First-principles data

| compound | system | theory | remark | result |
|---|---|---|---|---|
| the reaction CH3C(CH2)CH2* → tmm* + H* on Ru(10-15) | tmm: trimethylenemethane | rev-vdW-DF2 | this method missed its lab check | activation barrier from the adsorbed reactant 0.47 eV |
| decomposition CH3NHCH2* → CH3NHCH* + H* over Ni-terminated δ-Ni2Si(100), indexed with b < a < c | - | RPBE//rev-vdW-DF2 | - | activation barrier from the adsorbed reactant 0.83 eV |
| the reaction RhCl* → Rh* + Cl* on Rh(211) | - | r2SCAN+rVV10//rev-vdW-DF2 | the same calculation in rev-vdW-DF2 missed its lab check; the slab's lower magnetic state isn't used | activation barrier from the adsorbed reactant 0.24 eV |
| Co(C2H4)* → Co* + C2H4* on the Co(0001) surface | - | RPBE//rev-vdW-DF2 | the saddle has no imaginary mode on a rigid slab | activation barrier from the adsorbed reactant 0.77 eV |
| Al(C2H5)Cl2(a) → AlCl2(a) + C2H5(a), Al3Sc(111), Al/Sc termination | - | RPBE//rev-vdW-DF2 | - | activation barrier from the adsorbed reactant 0.88 eV; energy of the transition state relative to the gas-phase reactant 0.15 eV |
| surface reaction CH3C(CH)NC_ads → CH3CCH_ads + CN_ads at the Ni/Si-terminated (111) surface of NiSi | - | RPBE//rev-vdW-DF2 | the surface itself rearranges | activation barrier from the adsorbed reactant 0.68 eV |
| CH2CCH* -> CHCCH* + H* on IrSi(011) with Si termination, in the b < a < c setting | - | rev-vdW-DF2 | this method missed its lab check | activation barrier from the adsorbed reactant 1.21 eV |
| reaction O2* → 2 O* on Ru/Si-terminated CsCl-type RuSi(110) precovered with 13.4 O per nm² | surface cell area 0.97 nm² | r2SCAN+rVV10//rev-vdW-DF2 | the same calculation in rev-vdW-DF2 missed its lab check on clean surfaces' barriers; the surface itself rearranges; the layer rearranges into a higher form than its reference, and a lower one may exist; an adsorbed state may be short-lived; it may split as it lands; the layer has a lower arrangement that the search missed; may include a further rebuilding of the surface; the path may rise further; only an estimate, as no saddle converged; the top lies below the separated reactants or products | activation barrier from the adsorbed reactant -0.01 eV |
| the reaction CHCHCCHCH* → CHCHCCH* + CH* on Co/Si-terminated CoSi2(110) | - | r2SCAN+rVV10//rev-vdW-DF2 | the same calculation in rev-vdW-DF2 missed its lab check | activation barrier from the adsorbed reactant 1.93 eV |
| Ta(NH2)Br2* dissociation to Ta(NH2)Br* + Br* over ε-TaN(10-11) with N termination | - | rev-vdW-DF2 | this method missed its lab check | activation barrier from the adsorbed reactant 0.04 eV |
| IrHF5(a) → IrF5(a) + H(a) on the Ir(111) facet | - | r2SCAN+rVV10//rev-vdW-DF2 | the same calculation in rev-vdW-DF2 missed its lab check | activation barrier from the adsorbed reactant 0.07 eV |
| (CH3)3CNH(a) → (CH3)3CN(a) + H(a) on the Mo(111) facet | - | RPBE//rev-vdW-DF2 | - | activation barrier from the adsorbed reactant 1.06 eV |
| Al(N(CH3)2)2F* → Al(N(CH3)2)F* + N(CH3)2* on the Al/Rh-terminated RhAl(110) surface | - | optB88-vdW//rev-vdW-DF2 | the same calculation in rev-vdW-DF2 missed its lab check | activation barrier from the adsorbed reactant 0.75 eV; energy of the transition state relative to the gas-phase reactant -2.14 eV |
| the reaction SiFN(CH3)2* → SiN(CH3)2* + F* on Si-terminated C54-TiSi2(111) | - | optB88-vdW//rev-vdW-DF2 | the same calculation in rev-vdW-DF2 missed its lab check | activation barrier from the adsorbed reactant 0.80 eV |
| the reaction SiBrCl2* → SiBrCl* + Cl* on Si-terminated tetragonal WSi2(112) | - | RPBE//rev-vdW-DF2 | - | activation barrier from the adsorbed reactant 0.54 eV |
| dissociation of HCHO* into HCO* and H* on Si-terminated hexagonal MoSi2(10-11) | - | r2SCAN+rVV10//rev-vdW-DF2 | the same calculation in rev-vdW-DF2 missed its lab check | activation barrier from the adsorbed reactant 1.09 eV; energy of the transition state relative to the gas-phase reactant -1.12 eV |